Task: estimate the r²SCAN+rVV10 result for Li4Ba3Sb4 (Immm).
Answer: 5p orbital population per Ba atom (occupied states) 6.0, occupied Ba 5p band center relative to the Fermi level -13.58 eV, 5s orbital population per Sb atom (occupied states) 1.7, occupied Sb 5s band center relative to the Fermi level -8.49 eV, 5p orbital population per Sb atom (occupied states) 4.7 and occupied Sb 5p band center relative to the Fermi level -1.70 eV

Task: estimate the r²SCAN result for MnRh5In4 (P4/mmm).
Answer: 3d orbital population per Mn atom (occupied states) 5.4, occupied Mn 3d band center relative to the Fermi level -2.74 eV, 4d orbital population per Rh atom (occupied states) 8.5, occupied Rh 4d band center relative to the Fermi level -2.54 eV, 5s orbital population per In atom (occupied states) 1.0 and occupied In 5s band center relative to the Fermi level -7.00 eV

Q: What does r²SCAN give for YPt2Zn (R-3m)?
A: The 4d orbital population per Y atom (occupied states) is 2.0, the occupied Y 4d band center relative to the Fermi level is -2.88 eV, the 5d orbital population per Pt atom (occupied states) is 9.2, the occupied Pt 5d band center relative to the Fermi level is -3.15 eV, the 3d orbital population per Zn atom (occupied states) is 10 and the occupied Zn 3d band center relative to the Fermi level is -7.31 eV.

Task: estimate the r²SCAN result for VFePt6 (P4/mmm).
Answer: 3d orbital population per V atom (occupied states) 3.7, occupied V 3d band center relative to the Fermi level -2.35 eV, 3d orbital population per Fe atom (occupied states) 6.3, occupied Fe 3d band center relative to the Fermi level -4.32 eV, 5d orbital population per Pt atom (occupied states) 9.0 and occupied Pt 5d band center relative to the Fermi level -3.82 eV

Q: What does r²SCAN give for Zn2Si2AsP3 (C2)?
A: The 3d orbital population per Zn atom (occupied states) is 10, the centroid of the occupied Zn 3d PDOS (E$_{VBM}$ = 0) is -6.85 eV, the 3p orbital population per Si atom (occupied states) is 2.4, the 4s orbital population per As atom (occupied states) is 1.6, the centroid of the occupied As 4s PDOS (E$_{VBM}$ = 0) is -10.86 eV and the 4p orbital population per As atom (occupied states) is 4.0.

Q: What does r²SCAN give for Pb3Y2Sn3S12 (Pmc21)?
A: The 6s orbital population per Pb atom (occupied states) is 2.0, the centroid of the occupied Pb 6s PDOS (E$_{VBM}$ = 0) is -6.76 eV, the 6p orbital population per Pb atom (occupied states) is 1.4, the 4d orbital population per Y atom (occupied states) is 1.7, the 5s orbital population per Sn atom (occupied states) is 1.2 and the centroid of the occupied Sn 5s PDOS (E$_{VBM}$ = 0) is -7.95 eV.

Task: estimate the r²SCAN result for Sr$_2$RhCu$_3$Ga$_4$ (P$\bar{4}$m2).
Answer: 4d orbital population per Rh atom (occupied states) 8.5, occupied Rh 4d band center relative to the Fermi level -2.44 eV, 3d orbital population per Cu atom (occupied states) 9.7, occupied Cu 3d band center relative to the Fermi level -3.23 eV, 4s orbital population per Ga atom (occupied states) 1.4 and occupied Ga 4s band center relative to the Fermi level -6.28 eV

Task: estimate the r²SCAN+rVV10 result for LaMgInTe$_3$ (Cmcm).
Answer: 5s orbital population per Te atom (occupied states) 1.8, centroid of the occupied Te 5s PDOS (E$_{VBM}$ = 0) -10.46 eV, 5p orbital population per Te atom (occupied states) 4.7 and centroid of the occupied Te 5p PDOS (E$_{VBM}$ = 0) -1.98 eV

Q: What does r²SCAN give for BaNiIr2 (R-3m)?
A: The 5p orbital population per Ba atom (occupied states) is 6.0, the occupied Ba 5p band center relative to the Fermi level is -13.45 eV, the 3d orbital population per Ni atom (occupied states) is 8.8, the occupied Ni 3d band center relative to the Fermi level is -1.77 eV, the 5d orbital population per Ir atom (occupied states) is 8.1 and the occupied Ir 5d band center relative to the Fermi level is -2.96 eV.

Task: estimate the r²SCAN result for La12Co5Ga (C2/m).
Answer: 4s orbital population per Ga atom (occupied states) 1.3, occupied Ga 4s band center relative to the Fermi level -5.82 eV, 4p orbital population per Ga atom (occupied states) 2.2 and occupied Ga 4p band center relative to the Fermi level -1.20 eV

Q: What does r²SCAN give for Cs$_2$KCdF$_5$ (Immm)?
A: The 2p orbital population per F atom (occupied states) is 5.8 and the centroid of the occupied F 2p PDOS (E$_{VBM}$ = 0) is -1.43 eV.

Q: What does r²SCAN+rVV10 give for orthorhombic RbK2MgCl5 (Immm)?
A: The 4p orbital population per Rb atom (occupied states) is 6.0, the centroid of the occupied Rb 4p PDOS (E$_{VBM}$ = 0) is -8.74 eV, the 3p orbital population per K atom (occupied states) is 6.0, the centroid of the occupied K 3p PDOS (E$_{VBM}$ = 0) is -11.32 eV, the 3p orbital population per Cl atom (occupied states) is 5.8 and the centroid of the occupied Cl 3p PDOS (E$_{VBM}$ = 0) is -1.12 eV.

Q: What does r²SCAN+rVV10 give for C11H7Cl2NS (P21)?
A: The 2p orbital population per C atom (occupied states) is 2.7, the centroid of the occupied C 2p PDOS (E$_{VBM}$ = 0) is -4.77 eV, the 1s orbital population per H atom (occupied states) is 0.7, the centroid of the occupied H 1s PDOS (E$_{VBM}$ = 0) is -5.70 eV, the 2p orbital population per N atom (occupied states) is 3.6 and the centroid of the occupied N 2p PDOS (E$_{VBM}$ = 0) is -3.68 eV.

Q: What does r²SCAN+U give for TlCrMoF$_6$ (C2/c)?
A: The 6s orbital population per Tl atom (occupied states) is 1.9, the centroid of the occupied Tl 6s PDOS (E$_{VBM}$ = 0) is -4.32 eV, the 6p orbital population per Tl atom (occupied states) is 0.3, the centroid of the occupied Tl 6p PDOS (E$_{VBM}$ = 0) is -6.15 eV, the 3d orbital population per Cr atom (occupied states) is 4.3 and the centroid of the occupied Cr 3d PDOS (E$_{VBM}$ = 0) is -1.67 eV.

Task: estimate the r²SCAN+U result for Cs$_3$PuO$_4$(OH)$_2$·H$_2$O (P2$_1$/c).
Answer: 2p orbital population per O atom (occupied states) 4.7, centroid of the occupied O 2p PDOS (E$_{VBM}$ = 0) -2.09 eV, 1s orbital population per H atom (occupied states) 0.3 and centroid of the occupied H 1s PDOS (E$_{VBM}$ = 0) -5.80 eV

Q: What does r²SCAN give for CaMg$_2$N$_2$ (P$\bar{3}$m1)?
A: The 2p orbital population per N atom (occupied states) is 5.0 and the centroid of the occupied N 2p PDOS (E$_{VBM}$ = 0) is -1.42 eV.

Task: estimate the r²SCAN result for La$_2$Rh$_4$In$_3$ (Cmce).
Answer: 5d orbital population per La atom (occupied states) 2.1, occupied La 5d band center relative to the Fermi level -2.62 eV, 4f orbital population per La atom (occupied states) 0.2, occupied La 4f band center relative to the Fermi level -1.81 eV, 4d orbital population per Rh atom (occupied states) 8.4 and occupied Rh 4d band center relative to the Fermi level -2.21 eV

Q: What does r²SCAN give for DyOsB$_4$ (Pbam)?
A: The 5d orbital population per Dy atom (occupied states) is 2.1, the occupied Dy 5d band center relative to the Fermi level is -4.58 eV, the 5d orbital population per Os atom (occupied states) is 6.7, the occupied Os 5d band center relative to the Fermi level is -3.74 eV, the 2p orbital population per B atom (occupied states) is 2.5 and the occupied B 2p band center relative to the Fermi level is -5.19 eV.

Q: What does r²SCAN give for SrMgPdSn$_2$ (I$\bar{4}$m2)?
A: The 4d orbital population per Pd atom (occupied states) is 9.5, the occupied Pd 4d band center relative to the Fermi level is -2.69 eV, the 5s orbital population per Sn atom (occupied states) is 1.6, the occupied Sn 5s band center relative to the Fermi level is -7.41 eV, the 5p orbital population per Sn atom (occupied states) is 3.5 and the occupied Sn 5p band center relative to the Fermi level is -2.19 eV.

Q: What does r²SCAN+rVV10 give for HgC$_2$NH$_2$I$_2$ (P$\bar{1}$)?
A: The 1s orbital population per H atom (occupied states) is 0.7, the centroid of the occupied H 1s PDOS (E$_{VBM}$ = 0) is -6.41 eV, the 5p orbital population per I atom (occupied states) is 5.5 and the centroid of the occupied I 5p PDOS (E$_{VBM}$ = 0) is -1.10 eV.

Q: What does r²SCAN give for ordered Mg$_{1.5}$Zn$_{0.5}$Cu (P4/mmm)?
A: The 3d orbital population per Cu atom (occupied states) is 9.9, the occupied Cu 3d band center relative to the Fermi level is -3.23 eV, the 3d orbital population per Zn atom (occupied states) is 10 and the occupied Zn 3d band center relative to the Fermi level is -7.73 eV.

Q: What does r²SCAN give for BaAu$_4$Sn$_{12}$ (Im$\bar{3}$)?
A: The 5p orbital population per Sn atom (occupied states) is 2.7 and the occupied Sn 5p band center relative to the Fermi level is -2.84 eV.

Q: What does r²SCAN+U give for Sr$_2$MgNpO$_6$ (P2$_1$/c)?
A: The 6d orbital population per Np atom (occupied states) is 1.7, the centroid of the occupied Np 6d PDOS (E$_{VBM}$ = 0) is -2.93 eV, the 5f orbital population per Np atom (occupied states) is 3.6, the centroid of the occupied Np 5f PDOS (E$_{VBM}$ = 0) is -1.16 eV, the 2p orbital population per O atom (occupied states) is 4.9 and the centroid of the occupied O 2p PDOS (E$_{VBM}$ = 0) is -1.76 eV.

Q: What does r²SCAN+rVV10 give for CaGa$_2$I$_8$ (C2/m)?
A: The 4s orbital population per Ga atom (occupied states) is 1.1, the centroid of the occupied Ga 4s PDOS (E$_{VBM}$ = 0) is -6.73 eV, the 4p orbital population per Ga atom (occupied states) is 1.8, the 5p orbital population per I atom (occupied states) is 5.3 and the centroid of the occupied I 5p PDOS (E$_{VBM}$ = 0) is -1.30 eV.